First-principles data

## B2NiRh2Sc [Cccm, #66]
GGA-PBEsol results
ΔE_f: -0.63 eV/atom

## AsTeY2 [R3m, #160]
r²SCAN results
ΔE_f: -1.73 eV/atom

## Cu2S5Sr2Th [C2/m, #12]
GGA-PBEsol results
ΔE_f: -1.59 eV/atom

## Cl6NaRh [R-3, #148]
LDA results
remark: doubtful: it includes the strain energy of another functional's geometry
ΔE_f: -0.89 eV/atom

## NaSSbSe [R3m, #160]
LDA results
ΔE_f: -0.67 eV/atom

## BaFNaTe [P4/nmm, #129]
N12 results
ΔE_f: -2.17 eV/atom

## Sr2YAgTe4 [P2/m]
r²SCAN results
ΔE_f: -1.50 eV/atom

## Cd2HgTe4Zn [P-4m2, #115]
GGA-PBEsol results
ΔE_f: -0.31 eV/atom

## BiGa2LaO6 [Imm2, #44]
SevenNet-0+D3(BJ) (machine-learned potential) results
ΔE_f: -2.21 eV/atom

## Mo3W5 [Pm, #6]
r²SCAN results
ΔE_f: 0.11 eV/atom

## NbPt8Ta [P4/m, #83]
WC results
remark: doubtful: it includes the strain energy of another functional's geometry
ΔE_f: -0.55 eV/atom

## N3VW2 [R32, #155]
LAK results
ΔE_f: -0.56 eV/atom

## Ta2MoSi6 [C222]
LDA results
ΔE_f: -0.55 eV/atom

## HfNiP [P63/mmc, #194]
HSE results
ΔE_f: -1.20 eV/atom

## Sc2TiO5 [Cmc21]
TM results
remark: doubtful: it includes the strain energy of another functional's geometry
ΔE_f: -3.31 eV/atom

## AlNTi2 [R3m, #160]
r²SCAN+rVV10 results
ΔE_f: -1.31 eV/atom